[r2SCAN] amorphous indium gallium zinc oxide with an atomic ratio of In:Ga:Zn = 4:2:3, In atom (with a share of the trapped electrons; neighbours O at 2.11, 2.19, 2.21 and 2.26 Å; nearest metal In at 2.83 Å; 3.32 Å from the defect) at interstitial H (charge -1; as a hydroxyl; nearest metals Ga at 2.4 Å, Zn at 2.6 Å, Zn at 2.8 Å, In at 2.9 Å and Ga at 3.0 Å) (remark: not checked against measurements; a learned potential made the glass; metals trap two of the electrons, and in HSE06 such forms are almost never as stable as charge +1; without the cell's charged background, about 0.2 eV higher per unit of positive charge; with the core hole its sign may differ): In 1s binding energy shift without final-state effects, relative to the In average in the defect-free film = 0.15 eV, initial-state In 1s core-level binding energy shift relative to the same atom in the defect-free structure = 0.31 eV
[r2SCAN] am-InGaZnO₄, In atom (neighbours O at 2.09, 2.17, 2.19, 2.20 and 2.20 Å; nearest metal Zn at 2.89 Å; 2.5 Å from the defect) at an O vacancy (charge +2; the missing O was bonded to 2 In and 1 Ga; nearest metals Ga at 2.4 Å, In at 2.5 Å, In at 2.5 Å, Ga at 3.0 Å and Zn at 3.1 Å) (remark: not checked against measurements; a learned potential made the glass; without the cell's charged background, about 0.2 eV higher per unit of positive charge; with the core hole its sign may differ): In 1s binding energy shift without final-state effects, relative to the In average in the defect-free film = 0.49 eV, initial-state In 1s core-level binding energy shift relative to the same atom in the defect-free structure = 0.55 eV
[r2SCAN] amorphous indium gallium zinc oxide with an atomic ratio of In:Ga:Zn = 10:1:1, In atom (bonded to 4 O; to 5 O without the defect; 2.25 Å from the defect) at an O vacancy (charge 0; the missing O was bonded to 3 In; nearest metals In at 1.4 Å, In at 2.1 Å, In at 2.2 Å, In at 3.2 Å and In at 3.6 Å) (remark: not checked against measurements; a learned potential made the glass; with the core hole its sign may differ): In 1s binding energy shift without final-state effects, relative to the In average in the defect-free film = 0.47 eV, initial-state In 1s core-level binding energy shift relative to the same atom in the defect-free structure = 0.65 eV
[r2SCAN] am-In₂O₃, In atom (neighbours O at 2.11, 2.12, 2.17, 2.20, 2.25 and 2.54 Å; nearest metal In at 3.21 Å; 2.58 Å from the defect) at interstitial H (charge +1; as a hydroxyl; nearest metals In at 2.6 Å, In at 2.6 Å, In at 2.6 Å, In at 3.1 Å and In at 3.5 Å) (remark: not checked against measurements; a learned potential made the glass; without the cell's charged background, about 0.2 eV higher per unit of positive charge; with the core hole its sign may differ): In 1s binding energy shift without final-state effects, relative to the In average in the defect-free film = 0.39 eV, initial-state In 1s core-level binding energy shift relative to the same atom in the defect-free structure = 0.39 eV
[r2SCAN] amorphous indium gallium zinc oxide with an atomic ratio of In:Ga:Zn = 1:2:1, In atom (bonded to 6 O; 3.78 Å from the defect) at an O vacancy holding one H (charge +1; as H on metal; the missing O was bonded to 1 In, 2 Ga and 1 Zn; nearest metals Ga at 1.8 Å, In at 2.0 Å, Ga at 2.5 Å, Zn at 2.6 Å and Ga at 3.7 Å) (remark: not checked against measurements; a learned potential made the glass; without the cell's charged background, about 0.2 eV higher per unit of positive charge; with the core hole its sign may differ): In 1s binding energy shift without final-state effects, relative to the In average in the defect-free film = 0.41 eV, initial-state In 1s core-level binding energy shift relative to the same atom in the defect-free structure = 0.12 eV
[r2SCAN] non-crystalline In-Ga oxide of metal composition In:Ga = 3:1, In atom (bonded to 5 O; 2.47 Å from the defect) at an O vacancy (charge +2; the missing O was bonded to 3 In; nearest metals In at 2.3 Å, In at 2.4 Å, In at 2.5 Å, In at 2.8 Å and Ga at 3.7 Å) (remark: not checked against measurements; a learned potential made the glass; without the cell's charged background, about 0.2 eV higher per unit of positive charge; with the core hole its sign may differ): In 1s binding energy shift without final-state effects, relative to the In average in the defect-free film = 0.18 eV, initial-state In 1s core-level binding energy shift relative to the same atom in the defect-free structure = 0.20 eV
[r2SCAN] non-crystalline In-Zn oxide of metal composition In:Zn = 1:1, In atom (neighbours O at 2.11, 2.12, 2.14, 2.15 and 2.16 Å; nearest metal Zn at 3.19 Å; 2.42 Å from the defect) at interstitial H (charge +1; as a hydroxyl; nearest metals Zn at 2.2 Å, Zn at 2.3 Å, In at 2.4 Å, Zn at 2.8 Å and In at 2.9 Å) (remark: not checked against measurements; a learned potential made the glass; without the cell's charged background, about 0.2 eV higher per unit of positive charge; with the core hole its sign may differ): In 1s binding energy shift without final-state effects, relative to the In average in the defect-free film = 0.01 eV, initial-state In 1s core-level binding energy shift relative to the same atom in the defect-free structure = 0.42 eV
[r2SCAN] amorphous In-Ga-Zn oxide (In:Ga:Zn = 1:1:2), In atom (bonded to 6 O; 3.74 Å from the defect) at an O vacancy holding one H (charge +1; as H on metal; the missing O was bonded to 1 In, 1 Ga and 2 Zn; nearest metals Zn at 2.0 Å, Zn at 2.0 Å, In at 2.2 Å, Ga at 2.5 Å and Zn at 3.4 Å) (remark: not checked against measurements; a learned potential made the glass; without the cell's charged background, about 0.2 eV higher per unit of positive charge; with the core hole its sign may differ): In 1s binding energy shift without final-state effects, relative to the In average in the defect-free film = 0.08 eV, initial-state In 1s core-level binding energy shift relative to the same atom in the defect-free structure = 0.24 eV